First-principles data

| Formula | Space group | Case | Theory | Remark | Result | expt. |
|---|---|---|---|---|---|---|
| a-InGaZnO4 obtained at a quenching rate of 270 K ps⁻¹ | - | Ga atom (bonded to 5 O; 3.83 Å from the defect) at an O vacancy (charge 0; the missing O was bonded to 1 In, 2 Ga and 1 Zn; nearest metals In at 1.2 Å, Ga at 1.7 Å, Ga at 2.3 Å, Zn at 2.6 Å and In at 3.6 Å) | DFT (r2SCAN) | not checked against measurements; a learned potential made the glass; with the core hole its sign may differ | initial-state Ga 1s core-level binding energy shift relative to the Ga average in the defect-free film 0.19 eV; change in the atom's initial-state Ga 1s binding energy on introducing the defect 0.10 eV | - |
| amorphous SiO2 with 4.1 OH per nm² | - | reaction O-[C3H9Si]* + HfCp(NMe2)3 → O-Hf(C5H5)(NMe2)2* + [C3H9Si]NMe2 (HfCp(NMe2)3 = (cyclopentadienyl)tris(dimethylamido)hafnium) at a full inhibitor layer of (dimethylamino)trimethylsilane (bound by SiMe3(NMe2) + H* → SiC3H9* + C2H7N; 2.8 per nm²), 1.45 nm² cell | HSE06-D3(BJ)//r²SCAN+rVV10 | not checked against measurements; an unconfirmed saddle; one patch of a glass that a learned potential made; the slab has a lower form | saddle-point energy relative to the isolated reactants 2.10 eV; activation barrier from the adsorbed state 2.78 eV | - |
| AuCu3-type LuGa3 | - | - | RPBE | - | unit-cell edge length a 4.2672 angstrom | a = 4.19 Å (Cu3Au type) |
| Al(CH3CH(CH2)CH3)2(Cp)* → Al(CH3CH(CH2)CH3)(Cp)* + CH3CH(CH2)CH3* on the Al/Ir-terminated IrAl(110) surface | - | - | rev-vdW-DF2 | this method missed its lab check | forward activation barrier from the adsorbed reactant 0.44 eV; transition-state energy referenced to the vapor-phase reactant -2.84 eV | - |
| Ge-S bond breaking by HBr(aq) in GeS2 modeled as a GeH2(OH)-SGeH3 cluster | - | 3 extra explicit H2O, [preassociated etchant] = 1 M, direct route, no adduct | LC-ωPBE-D3(BJ)/SMD//B3LYP-D4 | this method missed its lab check; the change with temperature is unreliable | base-10 logarithm of the per-bond Eyring rate in s⁻¹ at 80 °C and a pre-associated etchant concentration of 1 mol L⁻¹ 0.8 | - |
| a-In–Ga–Zn–O with cation ratio In:Ga:Zn = 3:1:1 | - | In atom (bonded to 6 O; to 5 O without the defect; 3.04 Å from the defect) at interstitial H (charge -1; as H on metal; nearest metals In at 1.8 Å, Ga at 1.9 Å, In at 2.8 Å, In at 3.0 Å and In at 3.2 Å) | LAK on r²SCAN geometries | such values missed their lab check, which had only other elements; a learned potential made the glass; usually not the lowest form at this charge | ¹¹⁵In NMR quadrupolar coupling parameter C_Q 218 MHz | - |
| β-Si3N4 | - | phosphorus-vacancy pair (P_{Si}–V_{N}), charge -1, spin 1/2, on the N site with 3 Si at a mean 1.74 Å, about C1 symmetry, nucleus: Si with 4 N at 1.73 to 1.74 Å, 5.03 Å from the atom with the most spin | PBEsol on HSE06 geometries | this charge is never the stable one; the isotropic part lacks core polarization | isotropic hyperfine interaction with the ²⁹Si nucleus -54.2 MHz; axial component b of the ²⁹Si hyperfine tensor (A∥ = a + 2b) -2.44 MHz | - |
| fluorine atom bound to the bare rhenium(0001) surface | - | surface coverage 0.95 /nm² | rev-vdW-DF2 | - | shortest bond length between an F atom of the adsorbate and an Re atom of the surface 2.23 angstrom | - |
| a free-standing (001) film of 6 cation layers cut from tetragonal (P42/nmc) HfO2 | - | indexed on a 3.6 × 3.6 × 5.2 Å cell, with 2 H2O taken up on each face per 25 Å² cell | r²SCAN+rVV10 | not checked against measurements; the film left that phase as it relaxed, and what it became depends on the search | half the slab's total excess 2D stress along the 5.04 Å lattice vector (tensile positive) -5.52 N/m; half the slab's total excess 2D stress perpendicular to the 5.04 Å lattice vector (tensile positive) -5.61 N/m; magnitude of the excess shear stress per face along the 5.04 Å cell edge 1.56 N/m | - |
| gas-phase dissociation WCl5(NEtMe) → WCl5 + NEtMe | - | - | r²SCAN-D4//ωB97X-D3(BJ) | not checked against measurements | BDE at 0 K 2.22 eV | - |
| bcc Mo(110) / D019 Al3Y(0001) junction | - | stacking from bottom to top, 20:4 coincidence cell, strain ≤ 2.4%, close-packed rows rotated by 24° from one crystal to the next | DFT (r2SCAN) | this method missed its lab check; an idealized interface | Mo/Al3Y work of adhesion, Mo lower and Al3Y upper 3.27 J/m2 | - |
| 4-cation-layer free-standing (001) slab of α-PbO2-structured TiO2 (Pbcn) | - | indices in the a, b, c = 4.5, 5.5, 4.9 Å setting, adsorbate-free | LDA on r²SCAN+rVV10 geometries | not checked against measurements | surface energy (mean of both faces) 1.41 J/m2; abs(E_vac(top face) − E_vac(bottom face)) 0.00 eV | - |
| TiC | Fm-3m, No. 225 | nickel hopping between interstitial positions | RPBE on r²SCAN geometries | not checked against measurements | migration barrier in all three dimensions 1.42 eV; highest saddle-point energy along the Ni diffusion path relative to bulk Ni 6.32 eV | - |
| bare ruthenium(0001) | - | bis(ethylcyclopentadienyl)ruthenium adsorbed on a full inhibitor layer of thiophene (bound by thiophene → C4H4S*; 2.5 per nm²), less one molecule per cell,, supercell area of 1.57 nm² | rev-vdW-DF2//r²SCAN+rVV10 | not checked against measurements | non-dissociative adsorption energy (negative if bound) -1.02 eV | - |
| HfSiO4 | I41/amd | vacancy of O next to a vacancy of O, charge -1, spin 1/2, about C1 symmetry, nucleus: O with 1 Si at 1.70 Å and 2 Hf at 2.09 to 2.22 Å, 4.15 Å from the atom with the most spin | hybrid DFT (HSE06) | this charge is never the stable one | net p-electron spin within the atom's projector augmented-wave sphere 0.006 electrons | - |
| bare tungsten(110) | - | (diisopropylamino)silane adsorbed, supercell area of 1.13 nm² | rev-vdW-DF2//r²SCAN+rVV10 | this method missed its lab check on desorption | non-dissociative adsorption energy (negative if bound) -3.17 eV | - |